Computed values

amorphous In-Ga-Zn-O (In:Ga:Zn = 3:2:1), O atom (bonded to 4 In; 3.90 Å from the defect) at an O vacancy (charge 0; the missing O was bonded to 4 In; nearest metals In at 1.7 Å, In at 2.1 Å, In at 2.1 Å, In at 2.3 Å and Ga at 3.3 Å) by r²SCAN (remark: not checked against measurements; a learned potential made the glass; with the core hole its sign may differ) → initial-state contribution to the O 1s binding energy shift from the average over O atoms in the defect-free film 0.07 eV, initial-state chemical shift of the O 1s XPS binding energy from the same atom's defect-free value 0.07 eV